Computed values

Within ωB97X-D3(BJ), the vapor-phase ligand metathesis of MoH(O)2Cl with SiH4 giving MoH2(O)2 and SiH3Cl is found to have a Mo-H bond length in the first product (bond formed by the reaction) of 1.72 Å, a Mayer bond index for the Mo-H bond formed in the first product of 0.94, a partial atomic charge (Hirshfeld) on Mo in product 1 of 0.86 e, a Si–Cl internuclear separation for the new bond in the second-listed product of 2.05 Å, a MBO of the newly formed Si–Cl bond in product 2 of 1.13 and a Hirshfeld partial charge q(Si) in the second product of 0.34 e.